Q: What does DFT-r2SCAN give for the Cu-O pair (Cu on Rh's site and interstitial O) in metallic rhodium in Fm-3m (108-site supercell, pair separation 3.17 Å, 2 common host neighbors, O coordinated by 4 Rh)?
A: The shortest oxygen-rhodium distance is 1.91 Å.